Calculated properties

[r²SCAN+rVV10] amorphous Ga₂O₃ network, reaction Ga-O + H2O → Ga-OH + H-O of one molecule with one Ga-O bond, reactant complex, one representative bond of original length 1.84 Å between the attacked Ga (bound to 5 O) and the leaving O (bound to 3 Ga, at 99° and 129° to the bond) (remark: a learned potential made the glass; other bonds change too): distance between the attacked Ga and the leaving O = 1.86 Å, Ga···O separation of the attacked centre and the guest molecule's O = 2.57 Å, O–H distance (O from the molecule, H the transferred atom) = 1.00 Å, internuclear distance r from the migrating H to the leaving-group O = 3.17 Å